Simulation summary

1. α-cristobalite SiO2(101) with 4.9 single silanols per nm², etch step (*CH2)(*O)2SiF + HF(g) + NH3(g) → (*CH2)(*O)SiF2 + *OH + NH3(g) (HF breaking the Si-O back bond, with NH3 as the proton's relay; CH2 in place of one of the site's O neighbours), 1.63 nm² cell: rev-vdW-DF2//r2SCAN+rVV10 (remark: r2SCAN+rVV10 missed its lab check on barriers; a higher saddle may lie on the way; a proton is already shared or passed in the adsorbed state) activation energy E_a with respect to the adsorbed reactant state 1.43 eV
2. H-terminated Si₀.₅Ge₀.₅(100)-(2×1) with one H per dimer atom, reaction Si-H* + SiH2(NEt2)2 → Si-SiH2(NEt2)* + HNEt2 (ligand exchange on a hydrogen-ended surface), 1.22 nm² cell: r2SCAN+rVV10 (remark: not checked against measurements; a higher saddle may lie on the way; a lower path may exist; one random arrangement of the alloy; the saddle covers only part of the step) energy barrier measured from the adsorbed state 1.00 eV, transition state energy with respect to the isolated reactants 0.37 eV, effective energy barrier including the desorption step (largest climb from any state to any later state) 1.00 eV